Calculations on a shorted capacitor of polar (Pca21) ZrO2 (001) between Ti-ended TiN(111) electrodes (8 cation planes thick, rock-salt TiN strained to fit the film, abrupt single-domain model, polarization counted from cubic fluorite, with 1/2 O removed for each outermost cation at its top interface, polarized toward the top interface) with RPBE on r2SCAN+rVV10 geometries (remark: not checked against measurements; a band edge is near the Fermi level in r2SCAN+rVV10, so carriers may spill into the film; electrons in the film probably pin an interface's barrier; a band edge is near the Fermi level in r2SCAN+rVV10, so carriers may spill into the film in the reference capacitor; electrons in the film probably pin an interface's barrier in the reference capacitor) yield a shift of the top interface's electron barrier from the stoichiometric interface's of -0.03 eV.
With PBEsol on r2SCAN+rVV10 geometries, we obtain for a shorted capacitor of polar (Pca21) Hf0.5Zr0.5O2 (001) between Ti-ended TiN(111) electrodes (8 cation planes thick, ordered alloy, rock-salt TiN strained to fit the film, single domain, polarization counted from cubic fluorite, with Ge in place of all the outermost cations at its top interface, polarized toward the top interface) (remark: not checked against measurements; an interface reacted; the reference film became distorted at an interface) a shift of the top interface's electron barrier from the stoichiometric interface's of 1.23 eV.
Calculations on a ferroelectric Pca2_1 ZrO2(001) film sandwiched between Mo(110) electrodes under short-circuit conditions (8 cation planes thick, bcc Mo strained to fit the film, abrupt single-domain model, polarization counted from cubic fluorite, with 1/2 N added for each outermost cation at its top interface, polarized away from the top interface) with TASK on r2SCAN+rVV10 geometries (remark: not checked against measurements) yield a shift of the top interface's electron barrier from the stoichiometric interface's of 0.12 eV.
With RPBE on r2SCAN+rVV10 geometries, we obtain for the short-circuited Ir/o-Hf0.5Zr0.5O2/Ir heterostructure (polar Pca2_1 phase, all layers (111)-oriented) (6 cation planes thick, ordered alloy, fcc Ir strained to fit the film, abrupt single-domain model, polarization counted from cubic fluorite, with 1 O added for each outermost cation at its top interface, polarized toward the top interface) (remark: not checked against measurements) a shift of the top interface's electron barrier from the stoichiometric interface's of 0.77 eV.
With RPBE on r2SCAN+rVV10 geometries, we obtain for a zero-bias junction of FE Hf0.5Zr0.5O2(001) (Pca2_1) with Ta-terminated TaN(111) on both sides (8 cation planes thick, ordered alloy, rock-salt TaN strained to fit the film, abrupt single-domain model, polarization counted from cubic fluorite, with 1 O added for each outermost cation at its top interface, polarized away from the top interface) (remark: not checked against measurements; an electrode reconstructed in the reference capacitor) a shift of the top interface's electron barrier from the stoichiometric interface's of -0.14 eV.
With r2SCAN+rVV10, we obtain for a shorted capacitor of wurtzite Al0.67Sc0.33N (0001) between Ti-ended TiN(111) electrodes (8 cation planes thick, ordered alloy with zigzag chains of the rarer cation, rock-salt TiN strained to fit the film, single domain, with Si in place of all the outermost cations at its top interface, polarized toward the top interface) (remark: not checked against measurements; the electrode is strained by up to 5.6%) a shift of the top interface's electron barrier from the stoichiometric interface's of 0.12 eV.
Calculations on a shorted capacitor of wurtzite Al0.67Sc0.33N (0001) between Ru(0001) electrodes (8 cation planes thick, ordered alloy with zigzag chains of the rarer cation, hcp Ru strained to fit the film, abrupt single-domain model, with 1/3 N added for each outermost cation at its top interface, polarized away from the top interface) with PBEsol on r2SCAN+rVV10 geometries (remark: not checked against measurements) yield a shift of the top interface's electron barrier from the stoichiometric interface's of 0.49 eV.